Simulation summary

We ran PBE on Ba2CaTeO6 [Fm-3m] and found that its average volume per atom is 15.3 Å^3/atom. When orthorhombic GeSe (+0.75% [001] uniaxial strain) is calculated with rev-vdW-DF2, the effective mass of electrons is 0.24 m0. When a 2D slab of ReSeTe is calculated with WC, the density of electronic states g(E) within roughly 0.2 eV on either side of the Fermi level is 0.798 states/eV per atom. When TaNb5N6 [P-6m2] (at 20 GPa) is calculated with SevenNet-0 (machine-learned potential), the average volume per atom is 10.3 Å^3/atom. We ran PBE+D3(BJ) on CdCu2O4Sn [C2/m] (biaxial ε∥ = -2%, (001) plane) and found that its ΔE vs. the undeformed cell is 7.330 meV per atom and its mean in-plane normal stress in the tension-positive convention is -4.037 GPa. We ran PBEsol on F2NaTl [R-3m] (lattice parameters set to KNaF2 values) and found that its lowest ω_opt(Γ) (< 0 if imaginary) is 66.33 1/cm. We ran PBEsol on Ba2LaTaS6 [Fm-3m] (at 4 GPa) and found that its unit-cell parameter a is 10.07 Å, its density is 5.115 g/cc, its mean NN distance is 2.642 Å and its mean La-site bond distance (CN = 6) is 2.661 Å. When CoFeO4Tl [Pnma] is calculated with PBE+U, the formation energy from the elements is -1.28 eV per atom. When ordered Ge0.25Si0.75O2 [P2/m] (lattice parameters set to ZrSi3O8 values) is calculated with HSE06@PBE, the calculated E_gap is 4.26 eV. When B3Al2Sb5 [C2] is calculated with MACE-MPA-0 (machine-learned potential), the lowest ω_opt(Γ) (< 0 if imaginary) is 77.83 1/cm. When BNaNi3 [P6/mmm] is calculated with PBE, the magnetic moment per atom is 0.00 μ_B/atom. When AsBrHg2 [P3m1] is calculated with PBE, the formation energy from the elements is -0.18 eV per atom. We ran PBE on LiCl [F-43m] and found that its average electronic part of the relative permittivity is 2.448, its orientationally averaged refractive index in the long-wavelength limit is 1.565 and its signed birefringence (nε − nω) is 0.000. Experimentally, LiCl (NaCl type, Fm-3m) has an electronic permittivity of 2.7 (infrared reflectivity oscillator fit) and a refractive index of 1.662 (at 589 nm, 291 K). When tausonite (O3SrTi) (+2% uniaxial deformation along [110], cell otherwise fixed) is calculated with LDA, the ΔE vs. the undeformed cell is 5.177 meV per atom and the uniaxial tensile stress (negative in compression) is 7.082 GPa. When Al3W [I4/mmm] is calculated with LDA, the average volume per atom is 14.6 Å^3/atom. We ran PBEsol on Li4SnCO6 [C2] (at 16 GPa) and found that its calculated lowest direct bandgap is 3.770 eV. When Ba3CdO9Ta2 [P-3m1] (biaxial ε∥ = -0.75%, (0001) plane) is calculated with SevenNet-0 (machine-learned potential), the average volume per atom is 14.9 Å^3/atom. We ran PBE on C4Ti3V3 [P3m1] (remark: doubtful: it includes the strain energy of another functional's geometry) and found that its formation energy from the elements is -0.52 eV per atom. We ran PBE+D3(BJ) on S5SeSn2Ti [P3m1] and found that its formation energy from the elements is -0.78 eV per atom. When As2BaPt2Sr [P-3m1] is calculated with PBE, the formation energy from the elements is -0.97 eV per atom. We ran PBE on WReO6 [P4/mmm] and found that its average volume per atom is 13.9 Å^3/atom. When MoS6W2 [Cm] (biaxial ε∥ = +1.2%, (001) plane) is calculated with PBE+D3(BJ), the average volume per atom is 17.7 Å^3/atom. We ran PBEsol on Ba2O6SeSr [Fm-3m] and found that its formation energy from the elements is -2.25 eV per atom. When ordered Ge0.125Si0.875 [P-4m2] is calculated with LDA, the calculated lowest direct bandgap is 0.527 eV.